MS2 predicts that ZnLi₃ (space group No. 221) (on the lattice of ZnAg3) has an electronic density of states near the Fermi level (within about 0.2 eV) of 0.386 states/eV per atom and an avg. Fermi velocity vF of 8.005 10⁵ m/s.
PET-OMAD-S (machine-learned potential) gives BaP (space group No. 12) a G_Hill of 18.71 GPa, a Young's modulus (Voigt–Reuss–Hill average) of 47.93 GPa, a Poisson's ratio (Voigt–Reuss–Hill average) of 0.281, a longitudinal sound speed in the polycrystalline material of 3.611 km s⁻¹, a polycrystalline transverse sound velocity of 1.993 km s⁻¹ and a ΘD (elastic) of 213.6 K.
GGA-PBEsol predicts that AgZn₂GaTe₄ (space group No. 121) has a lowest Γ-point phonon frequency excluding acoustic modes (imaginary reported as negative) of 41.90 cm⁻¹.
LDA gives BaW₂S₆ (space group No. 12) an average electron effective mass of 0.57 m_e.